Simulation summary

Within HSE06, the (0001) surface of 3R-MoSe2 (R3m) (ending in Se over Mo, from the bulk band edges) is found to have an ionization potential of 5.30 eV.
Within r²SCAN+rVV10, the (11-1) surface plane of Mg2Cd2Te3Se (C2) (terminated by MgCdTeSe over Mg, from the bulk band edges) is found to have an ionization potential of 5.71 eV.
Within r2SCAN, the (010) surface plane of europium(II) borohydride (Pbcn) (terminated by 2 H over Eu, from the bulk band edges) is found to have an ionization potential of 3.36 eV.
The (100) surface plane of BaAl2Te4 (P4/nbm) (terminated by 2 Te over BaAl2, from the bulk band edges) was studied in HSE06, where its ionization potential equals 5.92 eV.